DFT results

We ran HSE06 hybrid DFT on a neutral Ga-on-Pt antisite (site 1 of 3) in Ca2Pt4Zn3Ga (space group P-4m2) (30-atom cell) and found that its N(E) within ~0.4 eV of EF is 0.311 states/eV per atom.
We ran HSE12s on the (100) surface of LaZrTe3 (space group C2/m) (12.6 Å film) (remark: doubtful: it includes the strain energy of another functional's geometry) and found that its surface energy is 0.27 J m⁻².